Task: estimate the r²SCAN+D3(BJ)-ATM result for a (010)-oriented surface of TiSnSb [Fddd] (t_film = 12.1 Å).
Answer: work function 4.06 eV

Task: estimate the HSE06 result for Mn5Fe [P1].
Answer: electronic density of states near the Fermi level (within about 0.4 eV) 0.559 states/eV per atom

Task: estimate the PBEsol result for a (11-20)-oriented surface of Ti2Ta2Ru3Cu [R3m] (t_film = 4.4 Å).
Answer: electronic density of states near the Fermi level (within about 0.2 eV) 0.988 states/eV per atom

Task: estimate the HSE06 result for Sc4Y4As4Bi3Sb [R3m].
Answer: computed band gap E_g 0.00 eV

Task: estimate the vdW-DF-cx result for K2Na2PbO4 [C2/m] (remark: doubtful).
Answer: harmonic mean of the directional hole effective masses 1.568 m_0

Task: estimate the WC result for Fe incorporated on the Co sublattice in LaCoN3 [C2/m] (dopant: Fe, 8.33%).
Answer: cell spin magnetic moment 1 μB and largest local spin magnetic moment μ_spin 1.052 μB

Task: estimate the r²SCAN result for a neutral vacant Hf site in HfTa3C4 [Cmmm] (32 atoms per supercell, pure elements as reference).
Answer: formation energy 5.14 eV

Q: What does HSE06 give for a neutral Sn-on-Mo antisite (site 2 of 2) in Mo2SnSe6 [Cm] (27-atom cell) (remark: doubtful: the cells may differ in a second way, such as a distortion that only some of them made, so their differences needn't come from the stated change)?
A: The electronic density of states near the Fermi level (within about 0.4 eV) is 0.088 states/eV per atom.